According to r2SCAN, Cs2MoOBr5 (No. 107) has a cell length a of 7.621 Å and a lattice parameter c of 10.76 Å.
According to BLYP, the (100) face of Sr-Mg-Ag compound SrMg2Ag4 (No. 139) (3.6 Å film) (remark: doubtful: it includes the strain energy of another functional's geometry) has a surface energy γ of 0.5 J m⁻².
At the r2SCAN level, a film with its surfaces parallel to the (10-10) planes of Hf-Mn-Fe compound Hf2Mn3Fe (about 12 Å thick (on the ordered crystal's own axes)) (remark: doubtful) shows a magnetic moment of 0.7 μB/atom.
According to HSE06, the magnesium iron tantalum oxide Mg2FeTaO6 (No. 146) (remark: not the ground state) has a calculated widest DOS gap near the Fermi level EF of 3.776 eV, a calculated E_gap (HOMO-LUMO) of 3.776 eV and a maximum atom-resolved spin moment of 4.121 μB.
According to r2SCAN, Ga4AlAsSb4 (No. 8) has a mh* (harmonic average over directions) of 0.091 m₀.
At the MACE-MPA-0 (machine-learned potential) level, the Sr-Mg-Zn compound Sr5Mg4Zn (No. 123) shows a mean atomic volume of 35 A^3/atom.
According to PBEsol, a neutral Co-on-Ta antisite in TaNbRu4Co2 (Pmm2) (32-atom cell, from the pure elements) has a defect formation enthalpy ΔHf of 2.1 eV.
According to PBEsol, the (0001) surface of Sr3RhN3 (P63/m) (10.5 Å film) has a density of electronic states g(E) within roughly 0.2 eV on either side of the Fermi level of 0.875 states/eV per atom.
According to HSE06, P replacing O in KO2Cl (No. 63) (6.25% P) (remark: doubtful) has a calculated widest DOS gap near the Fermi level EF of 2.110 eV.
At the PBEsol level, the neutral H interstitial in Mn2CuAs2O8 (No. 2) (26-atom cell) shows a cell spin magnetic moment of 19 μB and a maximum atom-resolved spin moment of 4.078 μB.
According to BLYP, the (010) face of palladium nickel germanide PdNi2Ge2 (No. 6) (9.2 Å film) has a work function of 4.3 eV.
According to PBEsol, the barium ruthenium phosphide BaRuP (No. 129) has a density of electronic states g(E) within roughly 0.2 eV on either side of the Fermi level of 0.666 states/eV per atom.
At the vdW-DF-cx level, the (010) surface of SrRh2Ga2 (Fddd) (7.8 Å film) (remark: doubtful: it includes the strain energy of another functional's geometry) shows a surface energy γ of 1.5 J m⁻².
According to r2SCAN+SOC, Bi replacing W in tungsten boride W2B (No. 140) (1 in 16) has a density of electronic states g(E) within roughly 0.4 eV on either side of the Fermi level of 0.469 states/eV per atom.
According to rev-vdW-DF2, Hf15B3C2N10 (C2/m) (close pair) (remark: doubtful: it includes the strain energy of another functional's geometry) has a pair interaction energy E_int (negative values indicate attraction) of 0.070 eV.
According to r2SCAN, a neutral B interstitial in Ca2LaSe3 (P-3m1) (24-atom cell, from the pure elements) has a defect formation enthalpy ΔHf of 3.0 eV.
According to rev-vdW-DF2, Pb replacing Bi (site 2 of 2) in Bi2O2ClBr (No. 99) (1 in 8) has a substitution energy E_sub of 1.3 eV.
According to HSE06, As replacing S (site 2 of 5) in Pb8S5Se3 (No. 6) (1 in 10) has a calculated widest DOS gap near the Fermi level EF of 0.476 eV and a calculated E_gap (HOMO-LUMO) of 0.000 eV.
At the PBEsol level, a neutral vacant Y site (11-fold site) in Y-Ru compound Y8Ru (No. 189) (27-atom cell) shows a density of electronic states g(E) within roughly 0.4 eV on either side of the Fermi level of 1.296 states/eV per atom.
According to r2SCAN, the (100) face of orthorhombic perovskite ScAlO3 (10.4 Å film) has a calculated energy band gap of 3.8 eV.
At the PBEsol level, the (110) face of Au-Ag-Ga compound Au2Ag7Ga2 (No. 12) (9.3 Å film) shows a surface energy γ of 1.0 J m⁻².
According to PBEsol, the (110) face of Ca-Y-Au-Ag compound CaYAuAg (No. 216) (5.0 Å film) has a density of electronic states g(E) within roughly 0.2 eV on either side of the Fermi level of 0.972 states/eV per atom.
According to PBEsol, vanadium replacing Hf in chromium hafnium arsenide CrHfAs2 (No. 164) (1 in 8) has a substitution energy E_sub of 1.4 eV.
According to r2SCAN, a film with its surfaces parallel to the (010) planes of Co-Pt-Ni-Al compound Co2Pt2NiAl (about 7 Å thick (on the ordered crystal's own axes), with Cu for the outermost Al) has a density of electronic states g(E) within roughly 0.2 eV on either side of the Fermi level of 0.728 states/eV per atom, an electron spin polarization in an energy window around EF of -56.78 % and a maximum atom-resolved spin moment of 2.143 μB.